With DFT (PBEsol), we obtain for CaBa2SeO6(110) surface (space group Fm-3m) (film 5.8 angstroms in thickness) an electron affinity (EA) of 2.99 eV.